Computed values

YTi2AlC in P4/mmm / rSCAN (remark: doubtful: it includes the strain energy of another functional's geometry) / ΔH_mix relative to Y3AlC (Pm-3m) and Ti3AlC (Pm-3m): 161.6 meV per atom